{"formula": "hexagonal Mo-Ni compound MoNi5", "sg": "P-62m", "case": "(10-10)-oriented surface, 3.8 Å slab", "xc": "r2SCAN+rVV10", "calculated energy band gap [eV]": 0.0}
{"formula": "tetragonal Cd-Au-In-Sn compound Cd2Au2InSn", "sg": "P-4m2", "xc": "DFT-r2SCAN", "volumetric mass density [g/cm3]": 10.11, "mean NN distance [Å]": 2.831, "average nearest-neighbor distance around Sn (CN = 4) [Å]": 2.829, "average nearest-neighbor distance around In (CN = 4) [Å]": 2.836}
{"formula": "Ge7Si4C3", "sg": "R3m", "case": "neutral Si vacancy (site 4 of 4), 42-atom cell, from the pure elements", "xc": "PET-OMAD-S (machine-learned potential)", "ΔEf [eV]": 2.0}
{"formula": "trigonal SrMnAsO6", "sg": "P312", "case": "neutral O vacancy defect (Vac_O), 27-atom supercell, elemental reference states", "xc": "DFT-HSE06", "remark": "doubtful: it includes the strain energy of another functional's geometry", "ΔEf [eV]": -2.3}